formula & space group & theory & magnetic moment per atom [μB per atom] \\
\hline
Zr₂Mn₂FeSi & Cmcm, #63 & r²SCAN & 0.0 \\
RbZr₂N₃ & P3̄m1, #164 & r2SCANh & 0.0 \\